* Ir6SiGe (I-42m): PET-MAD-S 1.6 (machine-learned potential) transverse speed of sound in a polycrystal 2.163 km/s, elastic Debye temperature 300.7 K
* Ag2ZnSiS2Se2 (Fmm2): DFT (PBEsol) transverse speed of sound in a polycrystal 1.996 km/s, elastic Debye temperature 239.6 K
* ScSb2Se2S2Br (C2/m): SevenNet-l3i5 (machine-learned potential) transverse speed of sound in a polycrystal 1.545 km/s, elastic Debye temperature 171.9 K
* Zn2SnSiSb3P (P1): DFT (PBEsol) transverse speed of sound in a polycrystal 2.413 km/s, elastic Debye temperature 268.0 K
* InGa5NP4As (R3): MACE-MPA-0+D3(BJ) (machine-learned potential) transverse speed of sound in a polycrystal 2.804 km/s, elastic Debye temperature 345.0 K
* Ca5AsP7 (Cm): PET-OMAD-S+D3(BJ) (machine-learned potential) transverse speed of sound in a polycrystal 3.781 km/s, elastic Debye temperature 450.6 K
* Ga4S4TeSe (Imm2): DFT (PBEsol) transverse speed of sound in a polycrystal 2.192 km/s, elastic Debye temperature 247.2 K
* CdBe3Te4 (Pmm2): HSE06 hybrid DFT transverse speed of sound in a polycrystal 2.444 km/s, elastic Debye temperature 275.8 K
* SrCaCdS3 (C2/c): r2SCAN meta-GGA transverse speed of sound in a polycrystal 2.864 km/s, elastic Debye temperature 330.9 K
* LaTiO (P4/nmm): rVV10 transverse speed of sound in a polycrystal 2.806 km/s, elastic Debye temperature 354.6 K
* Ir2CuZn (C2/m): DFT (PBEsol) transverse speed of sound in a polycrystal 2.432 km/s, elastic Debye temperature 342.8 K
* Hg6S2Te3Se (P1): DFT (PBEsol) transverse speed of sound in a polycrystal 1.342 km/s, elastic Debye temperature 144.6 K
* WRuNi2 (I4/mmm): DFT (PBEsol) transverse speed of sound in a polycrystal 3.038 km/s, elastic Debye temperature 437.7 K
* Fe3GaAl2 (P4/mmm): DFT (PBEsol) transverse speed of sound in a polycrystal 3.856 km/s, elastic Debye temperature 565.3 K
* Ir2Rh2Cu (Cm): DFT (PBEsol) transverse speed of sound in a polycrystal 3.081 km/s, elastic Debye temperature 430.9 K
* RbAlBr5Cl (P1): DFT (PBEsol) transverse speed of sound in a polycrystal 0.912 km/s, elastic Debye temperature 90.78 K